Calculated properties

When Nb₂Pt₉Au [P4/mmm] is calculated with PBEsol, the mean density of states in a window of roughly ±0.4 eV centred on EF is 0.504 states/eV per atom.
We ran HSE06 on YPt₆B₂ [P3̄1m] and found that its mean density of states in a window of roughly ±0.4 eV centred on EF is 0.255 states/eV per atom.
When C15 HfFe₂ [Fd3̄m] is calculated with r²SCAN, the mean density of states in a window of roughly ±0.4 eV centred on EF is 0.462 states/eV per atom, the DOS spin polarization near EF is -0.58 % and the largest single-site spin moment (m_max) is 2.456 μ_B.
We ran MS-B86bl on a neutral gold-site vacancy in NiAu₂Sb₆ [P3̄1m] (27-atom host supercell) and found that its mean density of states in a window of roughly ±0.4 eV centred on EF is 0.454 states/eV per atom.
When Mg₃Pd₂AuGa₃ [P6̄2m] is calculated with rev-vdW-DF2 (remark: doubtful), the mean density of states in a window of roughly ±0.4 eV centred on EF is 0.309 states/eV per atom.
When CuTaNbSb₃ [I2₁2₁2₁] is calculated with HSE06, the mean density of states in a window of roughly ±0.4 eV centred on EF is 0.405 states/eV per atom.
We ran HSE06 on a vanadium-for-chromium substitution in Y₂CrMoCSi₂ [Cm] (site fraction 1/4) and found that its mean density of states in a window of roughly ±0.4 eV centred on EF is 0.259 states/eV per atom.
We ran MS0 on MgMnIn₄S₈ [R3m] (remark: not the ground state) and found that its mean density of states in a window of roughly ±0.4 eV centred on EF is 0.069 states/eV per atom, its DOS spin polarization near EF is 96.17 % and its largest single-site spin moment (m_max) is 4.402 μ_B.
We ran BEEF-vdW on Nb₃Co [Pm3̄n] and found that its mean density of states in a window of roughly ±0.4 eV centred on EF is 1.082 states/eV per atom, its polycrystalline shear modulus in the Voigt-Reuss-Hill approximation is 83.32 GPa, its E_VRH is 217.9 GPa, its C11 is 366.8 GPa, its C12 is 99.53 GPa and its C44 is 60.15 GPa.
When a neutral Ti-on-Ta antisite in Ti6TaAlC4 [P-6m2] (48-atom cell) is calculated with HSE06, the mean density of states in a window of roughly ±0.4 eV centred on EF is 0.346 states/eV per atom.
We ran PBEsol on a neutral aluminum-site vacancy (8-fold site) in Rh₅NiAl₄ [P4/mmm] (40-atom host supercell) and found that its mean density of states in a window of roughly ±0.4 eV centred on EF is 0.603 states/eV per atom, its DOS spin polarization near EF is -34.85 % and its largest single-site spin moment (m_max) is 0.886 μ_B.
When a lithium-for-magnesium substitution (site 1 of 2) in Mg₃HfAu₄ [P4/mmm] (site fraction 1/12) is calculated with r²SCAN, the mean density of states in a window of roughly ±0.4 eV centred on EF is 0.440 states/eV per atom.